| compound | symmetry | case | theory | remark | result |
|---|---|---|---|---|---|
| VPd2Cu | I4/mmm | - | DFT (r2SCAN) | - | bulk modulus 173 GPa |
| Sc2SiTe | I41/amd, #141 | temperature: 300, grain: 20 | Boltzmann equation in the hybrid HSE06 | without scattering by electrons; metallic, and in good metals electrons carry most of the heat; the lattice part leaves out scattering by electrons, so may be too high | mean lattice thermal conductivity at 300 K by the Boltzmann equation in HSE06 10.66 W/(m K); lattice thermal conductivity in its worst direction at 300 K by the Boltzmann equation in HSE06 6.57 W/(m K); ratio of the best direction's lattice thermal conductivity to the worst's at 300 K by the Boltzmann equation in HSE06 1.93; mean lattice thermal conductivity in HSE06 at 300 K in grains of 20 nm 3.83 W/(m K) |
| SrCo2Ga3 | Cmcm | - | DFT (r2SCAN) | - | density 6.69 g/cm³; energy above competing phases 31 meV/atom; cohesive energy 3.63 eV/atom; states at Fermi level 0.52 per eV per atom |
| GaAl2As3 | Cc | - | G₀W₀@r2SCAN (with r2SCAN's spin-orbit coupling added) | - | theoretical least direct gap by G0W0 with spin-orbit coupling 2.51 eV; theoretical excess of the least direct gap over the band gap by G0W0 with spin-orbit coupling 0.22 eV |
| SmScSe3 | Cmcm, #63 | - | hybrid DFT (HSE06) | 4f moments left out | net moment 0.0 μB per atom |
| chalcopyrite ZnSnAs2 | I-42d | - | G₀W₀@HSE06 with spin-orbit coupling | - | inversion energy by G0W0 (negative if inverted) 0.78 eV; margin of the class by G0W0 0.78 eV |
| MgCd4S5 | I-4 | - | r2SCAN+rVV10 | - | shear modulus 17 GPa; Young's modulus 46 GPa |
| NbS2 | P-6m2 | - | r2SCAN+rVV10 | the magnetic order is undecided | net moment 0.3 μB per atom |